Simulation summary

DFT-r2SCAN gives CaLiScIn (#216) (on the lattice of CaMgScIn) a lowest zone-center optical phonon frequency (negative if imaginary) of 122.9 cm^-1.
DFT-r2SCAN gives AlB2-type vanadium diboride (#191) (+3% uniaxial strain along [0001], other dimensions held) a lowest zone-center optical phonon frequency (negative if imaginary) of 451.4 cm^-1.
SevenNet-0 (machine-learned potential) predicts that Ba2IrO3 (Immm) has a lowest zone-center optical phonon frequency (negative if imaginary) of 72.43 cm^-1.
DFT-PBEsol gives CsKLi2ZrTe4 (P2) a lowest zone-center optical phonon frequency (negative if imaginary) of 27.40 cm^-1, an average high-frequency dielectric constant of 5.123 and a mean long-wavelength refractive index of 2.263.
DFT-r2SCAN predicts that InGa2AlAs4 (#160) has a lowest zone-center optical phonon frequency (negative if imaginary) of 44.09 cm^-1, an average lattice thermal conductivity at 300 K of 20.26 W/(m·K), a 300 K lattice thermal conductivity (LTC) transverse to the c axis of 23.70 W/(m·K) and an average κL at 300 K (isotopically pure) of 20.48 W/(m·K).
DFT-r2SCAN gives Mg2Hg3S5 (R-3m) a lowest zone-center optical phonon frequency (negative if imaginary) of -172.1 cm^-1.
PET-OMat-S (machine-learned potential) predicts that Mg2Cd2Se3Te (#6) has a lowest zone-center optical phonon frequency (negative if imaginary) of 31.06 cm^-1.
DFT-HSE06 gives Al5GaSn (#123) a lowest zone-center optical phonon frequency (negative if imaginary) of -30.37 cm^-1.
DFT-r2SCAN gives AgGeP (#160) (on the lattice of AuGeP) a lowest zone-center optical phonon frequency (negative if imaginary) of 62.69 cm^-1.
DFT-PBEsol predicts that Mg3Pt2Cu (Cmmm) has a lowest zone-center optical phonon frequency (negative if imaginary) of 83.13 cm^-1.
DFT-r2SCAN gives HfTiSi (#139) a lowest zone-center optical phonon frequency (negative if imaginary) of 107.6 cm^-1.
DFT-r2SCAN predicts that BaHgGa2Al (I-4m2) has a lowest zone-center optical phonon frequency (negative if imaginary) of 52.84 cm^-1.
PET-MAD-S 1.6 (machine-learned potential) predicts that A15 V3Ga (Pm-3n) (+3% biaxial strain in the (001) plane, other dimensions held) has a lowest zone-center optical phonon frequency (negative if imaginary) of 92.91 cm^-1.
DFT-r2SCAN predicts that Pt2Co3 (R-3m) (on the lattice of Pt2Cu3) has a lowest zone-center optical phonon frequency (negative if imaginary) of -69.61 cm^-1.
DFT-HSE06 gives Ti2Nb2Ru (I4/mmm) a lowest zone-center optical phonon frequency (negative if imaginary) of 90.14 cm^-1.
DFT-PBEsol predicts that RbNbSe3 (#36) (+2% biaxial strain in the (001) plane, other dimensions held) has a lowest zone-center optical phonon frequency (negative if imaginary) of -27.70 cm^-1.